| formula | space group | functional | result |
|---|---|---|---|
| K2NaOsO6 | Fmm2 | r2SCAN | ρ_calc 4.43 g/cm³; formation energy with respect to competing phases 34 meV atom⁻¹; cohesive energy of the solid 4.22 eV/atom |
| zinc cyanamide | Cm | r2SCAN+D4 | magnetic moment 0.0 μB per atom |
| Ac3SnS3 | R32 | r2SCAN+rVV10 | atomic volume 31 Å³ per atom |
| chromium antimonate | P-421m | r2SCAN+U | formation energy per atom -2.0 eV/atom |